DFT results

| Formula | Space group | System | Theory | Lowest optical phonon frequency at Γ (imaginary shown as negative) [cm^-1] |
|---|---|---|---|---|
| Cu4AlGaS6 | Cm | +2.4% biaxial strain in the (001) plane, other dimensions held | r2SCAN | 71.48 |